rhombohedral Ba3Pd7C2 [R-3m, #166] by DFT-r2SCAN → compression modulus 88 GPa
half-Heusler ScNiSb [F-43m, #216] by DFT-r2SCAN → relative energy of the ZrBeSi-type structure 256 meV atom⁻¹